Within HSE12, the Al2CuAsSe2 (100) surface (#119) (film thickness 7.9 Å) is found to have a calculated band-gap energy of 1.09 eV.
The (110) surface of TaNb10 (C2/m) (9.6 Å film) was studied in PBEsol, where its γ_surf equals 2.70 J m-2.
Within LDA, the ordered In0.6Ga0.4P (100) surface (#119) (film thickness 6.0 Å) is found to have an E_vac − E_CBM of 4.97 eV.
The (110) surface of Cr4Al (I4/m) (9.0 Å film) was studied in rMGGAC, where its calculated band-gap energy equals 0.00 eV.
A neutral Zn vacancy (site 3 of 6) in Zn6S5Se (P1) (36-atom cell, from the pure elements) was studied in PBEsol, where its formation enthalpy equals 4.08 eV.
Within PBEsol, the (110) surface of ZrCu2Ga (Fm-3m) (6.5 Å film) is found to have an E_vac − EF of 4.40 eV.
Within HSE06+BSE, La2Si2O7 (C2/m) (remark: doubtful) is found to have a binding energy of the lowest zero-momentum exciton of 0.818 eV, a lowest optically allowed excitonic transition energy of 5.518 eV and a refractive index n at 589 nm with electron-hole interaction of 1.833. In the lab, La2Si2O7 (phase not stated) shows a refractive index of 1.752 (at 589 nm, least principal value).
Within LDA, the yttrium scandium telluride YSc3Te8 (#5) is found to have a density of electronic states g(E) within roughly 0.4 eV on either side of the Fermi level of 0.387 states/eV per atom.